Crystal, System, Functional, Remark, Result
clean Mo(110), "reaction HfCl4 → HfCl3* + Cl* at a full inhibitor layer of butanal (bound by butanal → C4H7O* + ½ H2; 5.9 per nm²), 1.54 nm² surface unit cell, gas-phase pressure of 10 Pa", transition-state theory on r²SCAN+rVV10, "not checked against measurements; from a constrained structure, not a true saddle; includes a rearrangement of the surface; the top may be a constrained point on the way into the layer; with estimated vibrations", "Arrhenius activation energy at 250 °C, relative to the adsorbed state 0.77 eV; log10 of the frequency factor for reaction of the adsorbed molecule in s⁻¹ at 250 °C 12.8; log10(k/s⁻¹) from the adsorbed state at 250 °C 5.5; log10 of the gross forward rate per site in s⁻¹ at 250 °C, not corrected for the reverse reaction -3.1"
clean TiN(100), "reaction Mo(PhEt)2 → Mo(PhEt)* + PhEt* (Mo(PhEt)2 = bis(ethylbenzene)molybdenum) at a full inhibitor layer of acetic acid (bound by AcOH → C2H3O2* + ½ H2; 5.6 per nm²), less one molecule per cell,, 1.78 nm² surface unit cell, gas-phase pressure of 10 Pa", transition-state theory on r²SCAN+rVV10, "not checked against measurements; a spectator ligand has slipped on or left its metal; from a constrained structure, not a true saddle; with estimated vibrations", "Arrhenius activation energy at 250 °C, relative to the adsorbed state 2.74 eV; log10 of the frequency factor for reaction of the adsorbed molecule in s⁻¹ at 250 °C 12.8; log10(k/s⁻¹) from the adsorbed state at 250 °C -13.5; log10 of the rate constant of the reverse reaction in s⁻¹ at 250 °C -14.3; log10 of the fraction of impinging molecules that react at 250 °C -22.7"
amorphous Si3N4 with 4.3 NH2 and 4.3 NH per 100 Å² of surface, "reaction Mo(CO)6 → Mo(CO)5* + CO at a full inhibitor layer of benzenethiol (bound by PhSH + NH2* → C6H5S* + NH3; 3.4 per nm²), less one molecule per cell,, 1.16 nm² surface unit cell, gas-phase pressure of 10 Pa", transition-state theory on HSE06-D3(BJ)//r²SCAN+rVV10, not checked against measurements; an unconfirmed saddle; its edge-sharing tetrahedra may be unusually reactive; one patch of a glass that a learned potential made; the slab has a lower form; with estimated vibrations, "Arrhenius activation energy at 250 °C, relative to the adsorbed state 1.44 eV; log10(k/s⁻¹) from the adsorbed state at 250 °C -2.1; log10 of the rate constant of the reverse reaction in s⁻¹ at 250 °C 3.0; log10 of the fraction of impinging molecules that react at 250 °C -14.2"
"hydroxylated monoclinic ZrO2(-111), with 4.5 bridging OH per nm²", "reaction C5H7O2* + H2 → Hacac + H* at a full inhibitor layer of acetylacetone (enol) (bound by Hacac + OH* → C5H7O2* + H2O; 3.0 per nm²), 1.33 nm² cell, gas at 10 Pa", transition-state theory on rev-vdW-DF2//r²SCAN+rVV10, r2SCAN+rVV10 missed its lab check on layers' densities and losses, "Arrhenius activation energy at 250 °C, relative to the adsorbed state 2.23 eV; log10(k/s⁻¹) from the adsorbed state at 250 °C -9.7; log10 of the rate constant of the reverse reaction in s⁻¹ at 250 °C 11.3; log10 of the fraction of impinging molecules that react at 250 °C -23.8"
clean Ru(0001), "reaction [C2H3O2]* + Ru(PhEt)(Et-chd) → [C2H3O2]Ru(PhEt)* + Et-chd (Ru(PhEt)(Et-chd) = (1-ethyl-1,4-cyclohexadiene)(ethylbenzene)ruthenium) at a full inhibitor layer of acetic acid (bound by AcOH → C2H3O2* + ½ H2; 7.6 per nm²), 1.57 nm² surface unit cell, gas-phase pressure of 10 Pa", transition-state theory on r²SCAN+rVV10, "not checked against measurements; a higher saddle may lie on the way; from a constrained structure, not a true saddle; with estimated vibrations", "Arrhenius activation energy at 250 °C, relative to the adsorbed state 3.32 eV; log10 of the frequency factor for reaction of the adsorbed molecule in s⁻¹ at 250 °C 15.0; log10(k/s⁻¹) from the adsorbed state at 250 °C -16.9; log10 of the fraction of impinging molecules that react at 250 °C -31.9"
a-Al2O3 (7.2 OH/nm²), "reaction [C4H10O3P]* + Ru(tmm)(CO)3 → [C4H10O3P]Ru(tmm)(CO)2* + CO (Ru(tmm)(CO)3 = tricarbonyl(trimethylenemethane)ruthenium) at a full inhibitor layer of butylphosphonic acid (bound by BuPO3H2 + OH* → PC4H10O3* + H2O; 5.4 per nm²), 1.11 nm² surface unit cell, gas-phase pressure of 10 Pa", transition-state theory on HSE06-D3(BJ)//r²SCAN+rVV10, "not checked against measurements; from a constrained structure, not a true saddle; one patch of a glass that a learned potential made; the reference layer relaxed to a lower form; the slab has a lower form; with estimated vibrations", "Arrhenius activation energy at 250 °C, relative to the adsorbed state 3.87 eV; log10(k/s⁻¹) from the adsorbed state at 250 °C -25.4; log10 of the fraction of impinging molecules that react at 250 °C -38.9"
a-SiO2 (4.1 OH/nm²), "reaction [C4H9O3P]H* + RuCp2 → [C4H9O3P]Ru(C5H5)* + CpH (RuCp2 = bis(cyclopentadienyl)ruthenium) at a full inhibitor layer of butylphosphonic acid (bound by BuPO3H2 + OH* → PC4H10O3* + H2O; 3.4 per nm²), less one molecule per cell,, 1.45 nm² surface unit cell, gas-phase pressure of 10 Pa", transition-state theory on r²SCAN+rVV10, not checked against measurements; one patch of a glass that a learned potential made; the slab has a lower form; with estimated vibrations, "Arrhenius activation energy at 250 °C, relative to the adsorbed state 2.06 eV; log10 of the frequency factor for reaction of the adsorbed molecule in s⁻¹ at 250 °C 11.6; log10(k/s⁻¹) from the adsorbed state at 250 °C -8.3; log10 of the rate constant of the reverse reaction in s⁻¹ at 250 °C 1.4; Arrhenius desorption energy E_des of the gaseous product, T = 250 °C 1.60 eV; log10 of the prefactor of desorption of the gaseous product in s⁻¹ at 250 °C 18.0"
clean W(110), "reaction C5HF6O2* + H2 → Hhfac + H* at a full inhibitor layer of hexafluoroacetylacetone (enol) (bound by Hhfac → C5HO2F6* + ½ H2; 2.0 per nm²), 1.48 nm² surface unit cell, gas-phase pressure of 10 Pa", transition-state theory on r²SCAN+rVV10, this method missed its lab check on layers' densities and losses; the adsorbed molecule has a nearly broken bond, "Arrhenius activation energy at 250 °C, relative to the adsorbed state 1.39 eV; log10 of the frequency factor for reaction of the adsorbed molecule in s⁻¹ at 250 °C 12.7; log10(k/s⁻¹) from the adsorbed state at 250 °C -0.7"
a-TiO2 (4.1 OH/nm²), "reaction [C2H5O]* + Ru(tmm)(CO)3 → [C2H5O]Ru(tmm)(CO)2* + CO (Ru(tmm)(CO)3 = tricarbonyl(trimethylenemethane)ruthenium) at a full inhibitor layer of ethanol (bound by EtOH + OH* → C2H5O* + H2O; 4.1 per nm²), 1.46 nm² surface unit cell, gas-phase pressure of 10 Pa", transition-state theory on HSE06-D3(BJ)//r²SCAN+rVV10, not checked against measurements; an unconfirmed saddle; one patch of a glass that a learned potential made; with estimated vibrations, "Arrhenius activation energy at 250 °C, relative to the adsorbed state 1.69 eV; log10(k/s⁻¹) from the adsorbed state at 250 °C -3.5; log10 of the rate constant of the reverse reaction in s⁻¹ at 250 °C 9.1; log10 of the fraction of impinging molecules that react at 250 °C -14.8"
clean Cu(111), "reaction Ta(NMe2)5 → C10H29N5Ta* + H* (by C-H scission; Ta(NMe2)5 = pentakis(dimethylamido)tantalum) at a full inhibitor layer of acetic acid (bound by AcOH → C2H3O2* + ½ H2; 6.7 per nm²), 1.48 nm² surface unit cell, gas-phase pressure of 10 Pa", transition-state theory on optB88-vdW//r²SCAN+rVV10, "not checked against measurements; a higher saddle may lie on the way; the inhibitors move aside, over an unknown barrier; with estimated vibrations", "Arrhenius activation energy at 250 °C, relative to the adsorbed state 2.73 eV; log10(k/s⁻¹) from the adsorbed state at 250 °C -12.2; log10 of the fraction of impinging molecules that react at 250 °C -25.4"
a-HfO2 (6.7 OH/nm²), "reaction HfCl4 → HfCl3* + Cl* at a full inhibitor layer of acetic acid (bound by AcOH + OH* → C2H3O2* + H2O; 6.7 per nm²), 1.19 nm² surface unit cell, gas-phase pressure of 10 Pa", transition-state theory on rev-vdW-DF2//r²SCAN+rVV10, "not checked against measurements; from a constrained structure, not a true saddle; one patch of a glass that a learned potential made; other bonds change too; with estimated vibrations", "Arrhenius activation energy at 250 °C, relative to the adsorbed state 4.52 eV; log10(k/s⁻¹) from the adsorbed state at 250 °C -30.5; log10 of the fraction of impinging molecules that react at 250 °C -37.0"
Cu2O(100) with 5.6 bridging OH per nm² (a model of copper's native oxide), "reaction O-H* + MoCp2H2 → O-MoH2(C5H5)* + CpH (with that O pulled off the surface; MoCp2H2 = bis(cyclopentadienyl)dihydridomolybdenum), 1.43 nm² cell, gas at 10 Pa", transition-state theory on rev-vdW-DF2//r²SCAN+rVV10, this method missed its lab check on sticking probabilities; with estimated vibrations, "Arrhenius activation energy at 250 °C, relative to the adsorbed state 1.86 eV; log10(k/s⁻¹) from the adsorbed state at 250 °C -5.8; log10 of the fraction of impinging molecules that react at 250 °C -15.7"